First-principles data

At the optB86b-vdW on r²SCAN geometries level, Sc impurity in Au (space group Fm-3m) (remark: the same calculation in r2SCAN missed its lab check on differences between solutes) shows an equilibrium activation enthalpy of vacancy-assisted diffusion, with its most stable site as the zero of energy of 1.55 eV.

At the RPBE on r²SCAN geometries level, Ni impurity in Hf (space group P6<sub>3</sub>/mmc) (remark: the same calculation in r2SCAN missed its lab check on differences between solutes) shows an equilibrium activation enthalpy of vacancy-assisted diffusion, with its most stable site as the zero of energy of 2.78 eV.